At the DFT (r2SCAN) level, MoSi2 in I4/mmm (C11b structure, in tension along [110], other stresses relaxed) (remark: past the first instability in r2SCAN) shows a transverse strain perpendicular to the loading direction and to [001] at 27.5% tensile strain of -2.6 %. At the PBEsol on rescaled r2SCAN geometries (VASP) level, Zr on Ge's site at the intrinsic stacking fault on (111) in Ge in Fd-3m (charge 0, relative to its site in the bulk) (remark: not checked against measurements; a lower structure may be missing) shows an E_site at d = 0.4 Å from the fault center (hexagonal layer) of -0.469 eV, an E_site at d = 2.9 Å from the fault center (hexagonal layer) of 0.128 eV and an E_site at d = 3.7 Å from the fault center (cubic layer) of -0.479 eV. At the transition-state theory on r2SCAN+rVV10 level, the reaction aniline → NHPh* + H* (by N-H scission) on bare NiAl(110) surface (0.92 nm² surface unit cell, gas-phase pressure of 10 Pa) (remark: this method missed its lab check on sticking probabilities) shows an Arrhenius activation energy of the reaction from the adsorbed state at 250 °C of 0.88 eV, a log10(A / s⁻¹) for the reaction from the adsorbed state at 250 °C of 13.1, a common logarithm of the forward reaction rate coefficient (per second, from the adsorbed state) at 250 °C of 4.6, a log10 of the backward rate constant (s⁻¹) at 250 °C of 4.7 and a log10 of the fraction of impinging molecules that react at 250 °C of -3.5. At the ωB97M-V//ωB97X-D3(BJ) level, dissociative electron attachment to gas-phase BH2(SiH3) yielding BH(SiH3)⁻ + H (remark: not checked against measurements) shows a reaction threshold energy from thermochemistry at 0 K of 3.32 eV. At the PBE0-D3(BJ)//ωB97X-D3(BJ) level, the gas-phase DEA channel B(NH3) + e⁻ → B⁻ + NH3 (remark: not checked against measurements; the neutral has a lower form) shows a reaction threshold energy from thermochemistry at 0 K of 0.28 eV. At the optB88-vdW//rev-vdW-DF2 level, Ru(acac)3 adsorbed on Al-terminated RuAl(100) (acac: acetylacetonate) (remark: the same calculation in rev-vdW-DF2 missed its lab check) shows an adsorption energy E_ads (negative = bound) of -3.85 eV and a formation energy referenced to solid Ru and gas-phase CH4, H2O and H2 of 12.56 eV. According to LAK on r2SCAN geometries, an O atom (bonded to 3 In and 1 Zn; 3.41 Å from the defect) at interstitial H (charge +1; as a hydroxyl; nearest metals Zn at 2.4 Å, In at 2.5 Å, Ga at 2.6 Å, Ga at 2.9 Å and In at 2.9 Å) in In-Ga-Zn oxide (amorphous, 3:1:2 metal atomic ratio) (remark: such values missed their lab check; a learned potential made the glass; includes a lasting rearrangement of the glass) has an electric quadrupole coupling constant C_Q of the O-17 nucleus of -2.88 MHz. According to ωB97X-D3(BJ), gaseous SiCl3(NHtBu)⁺ (doublet, cation of: (tert-butylamino)trichlorosilane) has a Si partial atomic charge (Hirshfeld) of 0.43 e, a Hirshfeld charge per Cl atom of 0.00 e, a Hirshfeld charge on the tert-butylamido ligand of 0.58 e, a net Hirshfeld spin population at the Si site of 0.04, a Hirshfeld ρs per Cl atom of 0.02 and a Hirshfeld spin population on the tert-butylamido ligand of 0.91. At the ωB97M-V//ωB97X-D3(BJ) level, gaseous IrBr3⁻ (doublet, anion of: iridium tribromide) (remark: a ground state's spin is unsure) shows an electronic spin-state splitting E_quartet − E_doublet of 0.06 eV. According to ωB97M-V with measured sublimation enthalpies, MoBr4(g) → Mo(s) + 2 Br2(g) (remark: this method missed its lab check) has a ΔrH(298 K) of 1.85 eV. According to r2SCAN with HSE06 band edges, F in an interstitial position in anatase (TiO2) (at the chemical-potential limit giving the lowest formation energy, Δμ(F) = -2.7 eV (elemental reference)) (remark: a lower state may be missing; not checked against measurements) has a charge-state +3 formation energy (EF at the VB maximum) of -0.83 eV, a charge-state 0 formation energy (EF at the VB maximum) of 3.05 eV and a charge-state -1 formation energy (EF at the VB maximum) of 4.51 eV. At the r2SCAN on HSE06 geometries level, Fe in an interstitial position in zinc blende SiGe (an ordered alloy, charge +1, spin 3/2, about C3v symmetry, nucleus: Si with 4 Ge at 2.38 to 2.44 Å and 1 Fe at 2.50 Å, 2.5 Å from the atom with the most spin) shows a net spin within the atom's Voronoi cell of 0.013 electrons.